According to PBE, the (11-20) surface of ScYAlN3 in P3m1 (4.7 Å film) (remark: doubtful: it includes the strain energy of another functional's geometry) has a surface energy of 2.3 J/m².

At the r2SCAN level, a Ge₂N₂O(110) slab in Cmc2₁ (4.9 Å film) shows a surface energy of 1.5 J/m².

At the MACE-MPA-0+D3(BJ) (machine-learned potential) level, a ScGaO₃(100) slab in C2/m (6.3 Å film) shows a surface energy of 0.8 J/m².

According to PBEsol, a FeCoP(001) slab in Pnma (6.5 Å film) has a surface energy of 2.4 J/m².

According to PBEsol, the (100) surface of PtIrSi2 in Pmn21 (3.5 Å film) has a surface energy of 1.7 J/m².

At the CHGNet 0.3.0 (machine-learned potential) level, an InGaAsSb(112̄0) slab in R3m (6.5 Å film) shows a surface energy of 0.2 J/m².

According to MS2, an orthorhombic MnP(001) slab in Pnma (5.8 Å film) (remark: doubtful: it includes the strain energy of another functional's geometry) has a surface energy of 2.0 J/m².

At the PBEsol level, a H₄NF-I(101̄0) slab (3.8 Å film) (remark: doubtful: it includes the strain energy of another functional's geometry) shows a surface energy of 0.2 J/m².

At the SevenNet-0 (machine-learned potential) level, a L12 LaTl₃(111) slab in Pm3̄m (5.5 Å film) shows a surface energy of 0.4 J/m².

At the r2SCAN level, a Sc₃Ga₂N₅(100) slab in C2/m (18.0 Å film) (remark: doubtful: it includes the strain energy of another functional's geometry) shows a surface energy of 2.8 J/m².

At the PBE level, a Sb₂POCl(100) slab in P4/nmm (7.8 Å film) (remark: doubtful: it includes the strain energy of another functional's geometry) shows a surface energy of 0.1 J/m².

At the PET-MAD-S 1.6+D3(BJ) (machine-learned potential) level, an In₂Al₂N₃As(010) slab in Cm (7.0 Å film) shows a surface energy of 1.1 J/m².

According to r2SCAN, a CuPt-ordered Ga₂PAs(112̄0) slab (6.0 Å film) has a surface energy of 0.8 J/m².

According to PBE, the (0001) surface of ilmenite NiTiO3 in R-3 (9.2 Å film) has a surface energy of 0.7 J/m².

At the PBEsol level, a Ti₆GaAl₅(001) slab in C2/m (11.8 Å film) shows a surface energy of 1.8 J/m².

At the PBE level, a MgZn₃O₄(010) slab in Amm2 (11.9 Å film) shows a surface energy of 2.5 J/m².

At the PET-MAD-S 1.6 (machine-learned potential) level, a SnGe₂SeTe₂(112̄0) slab in P3m1 (4.2 Å film) shows a surface energy of 0.2 J/m².

According to PBE, a NbP(100) slab in I4₁md (5.0 Å film) has a surface energy of 2.7 J/m².

According to PET-OMAD-S (machine-learned potential), the (010) surface of Pd2GeSi in P21/m (5.2 Å film) has a surface energy of 1.3 J/m².

At the PBE level, the (110) surface of Si2CGe in Pmn21 (9.2 Å film) (remark: doubtful: it includes the strain energy of another functional's geometry) shows a surface energy of 1.3 J/m².

At the LDA level, a zinc-blende AlAs(110) slab (8.1 Å film) shows a surface energy of 0.9 J/m².

At the r2SCAN level, a hexagonal Lu₂O₃(0001) slab (17.3 Å film) (remark: doubtful: it includes the strain energy of another functional's geometry) shows a surface energy of 1.0 J/m².

According to PBE, a Ni₂GeSi(100) slab in P2₁ (4.7 Å film) has a surface energy of 0.7 J/m².

According to PBE, a WC-type MoP(112̄0) slab (6.4 Å film) (remark: doubtful: it includes the strain energy of another functional's geometry) has a surface energy of 2.3 J/m².

According to r2SCAN, the (11-20) surface of SnGe2Se2Te in P3m1 (8.3 Å film) (remark: doubtful: it includes the strain energy of another functional's geometry) has a surface energy of 0.2 J/m².

According to MACE-MPA-0 (machine-learned potential), a Hg₅SeTe₄(010) slab in Cm (6.8 Å film) has a surface energy of 0.1 J/m².

According to PET-OMat-S (machine-learned potential), a gamma-CuTi-type TiAg(100) slab (10.1 Å film) has a surface energy of 1.5 J/m².

At the EAM (force field) level, the (001) surface of Ta in Pm-3n (8.5 Å film) shows a surface energy of 1.9 J/m². Experimentally, Ta (bcc, Im-3m) has a mean surface energy of 2.8 J/m².

At the r2SCAN level, the (001) surface of pyrite-type NiS2 in Pa-3 (11.0 Å film) (remark: doubtful: it includes the strain energy of another functional's geometry) shows a surface energy of 0.2 J/m².

At the PET-OMat-S+D3(BJ) (machine-learned potential) level, the (110) surface of zircon-type LuPO4 in I41/amd (9.6 Å film) shows a surface energy of 1.2 J/m².

At the MACE-MPA-0 (machine-learned potential) level, an alpha-cristobalite SiO₂(100) slab (5.1 Å film) shows a surface energy of 0.7 J/m². When SiO2 (phase not stated) is measured, the mean surface energy is 0.287 J/m².

According to LDA, a TiSi(010) slab in Cmmm (8.4 Å film) (remark: doubtful: it includes the strain energy of another functional's geometry) has a surface energy of 1.5 J/m².